{"formula": "SrMg5Sb2As2", "sg": "#164", "case": "carriers: electrons", "xc": "a calculation of masses (PBEsol's bands fitted to HSE06's, without spin-orbit coupling)", "HSE06 minimum direct CB1–CB2 splitting near the CBM [eV]": 0.14, "limited electron density-of-states effective mass (HSE06) [m0]": 1.42}